DFT results

formula  symmetry  system  theory  result
CrFO  Pmmn, orthorhombic  -  r²SCAN+U+rVV10  area-normalized exfoliation energy 26.7 meV/Å²; exfoliation energy E_exf (dispersion term omitted) 8.8 meV/Å²
SSb₂Te₂  R3̄m, rhombohedral  orbitals: S Sb Te  r²SCAN+D4  area-normalized exfoliation energy 16.0 meV/Å²; S s contribution to the monolayer valence band maximum 0.00 %; relative S-p weight at the valence band edge of the isolated layer 23 %; Sb s contribution to the monolayer valence band maximum 20 %; relative Sb-p weight at the valence band edge of the isolated layer 2 %; Te s contribution to the monolayer valence band maximum 0.00 %
InAs (indium monoarsenide)  P4/nmm, tetragonal  -  r²SCAN+rVV10  area-normalized exfoliation energy 32.3 meV/Å²; exfoliation energy E_exf (dispersion term omitted) 15.67 meV/Å²
TeS2  R-3m  -  r²SCAN+D3  area-normalized exfoliation energy 19.2 meV/Å²